First-principles data

A (11-20)-oriented surface of intermetallic CaHg2 (P6/mmm, no. 191) (7.3 Å film) was studied in HSEsol, where its work function equals 3.81 eV.

The (0001) surface of NiCu2Sn4 (R-3m) (8.8 Å film) was studied in DFT (PBEsol), where its work function equals 4.07 eV.

Within HSEsol, Ga4As2PBi (P-42m) is found to have an excess enthalpy over a mechanical mixture of P-43m Ga4As3Bi and P-43m Ga4P3Bi of 2.700 meV atom⁻¹.

Fe substituting for Ga in Nb2GaC MAX phase (P63/mmc) (25% Fe) was studied in DFT (PBEsol), where its N(E) within ~0.4 eV of E_F equals 0.453 states/eV per atom, its spin polarization P close to the Fermi level equals -2.65 %, its total spin moment per cell equals 1.073 Bohr magnetons and its highest spin moment of any atom equals 1.341 Bohr magnetons.

Pb substituting for Tl in CaTl2O4 (Cmcm) (1 in 12) was studied in HSE06 hybrid DFT (remark: doubtful: it includes the strain energy of another functional's geometry), where its energy of substitution equals -0.37 eV.

A slab cut parallel to the (100) plane of intermetallic FeIr2Pt (about 8 Å thick, with Ru for the outermost Fe) was studied in DFT (PBEsol), where its ⟨d_NN⟩ equals 2.594 Å, its thickness d from the bottommost to the topmost atom equals 5.753 Å and its nearest-neighbour separation between a substitutional atom and the host film equals 2.615 Å.

Sn_Ge (q = 0) in a sheet of F8 Ge2 Sn1 (33-atom cell, from the pure elements) was studied in r2SCAN meta-GGA, where its E_form equals -0.90 eV.

intermetallic Ba3Mg3Cu2Au (P-6, no. 174) was studied in DFT (PBEsol), where its cell volume per atom equals 27.6 Å^3/atom.

Within PET-OMAD-S (machine-learned potential), intermetallic Sr6Zn5Al (Cmmm, no. 65) is found to have a cell volume per atom of 28.3 Å^3/atom.

Ti3Se4 (P63/m) was studied in HISS, where its N(E) within ~0.4 eV of E_F equals 0.290 states/eV per atom.

Ag3Al5 (P1) was studied in DFT (PBEsol), where its N(E) within ~0.4 eV of E_F equals 0.286 states/eV per atom.

Within SCAN+rVV10, Nb substituting for Hf (site 1 of 2) in Hf4TaSe10 (P-1) (1 in 8) is found to have a N(E) within ~0.4 eV of E_F of 0.316 states/eV per atom.

Ti2Nb2GaC3 (titanium niobium gallium carbide) (P63/mmc, no. 194) was studied in r2SCAN meta-GGA, where its cell length a equals 3.123 Å and its c equals 23.55 Å.

Within AM05, a (010)-oriented surface of Ca2CdSb2 (calcium cadmium antimonide) (Pnma, no. 62) (9.2 Å film) is found to have an electron affinity of 2.93 eV.

Within HSE06+D3(BJ), P_Te in ordered In0.5Ga0.5S0.5Te0.5 (P-6m2, no. 187) (1 in 8) (remark: doubtful) is found to have a total spin moment per cell of 0.000 Bohr magnetons and a highest spin moment of any atom of 0.102 Bohr magnetons.

Within r2SCAN meta-GGA, La_i (q = 0) in intermetallic La2Zn5Sn (P21/m, no. 11) (32-atom cell, from the pure elements) is found to have an E_form of 0.71 eV.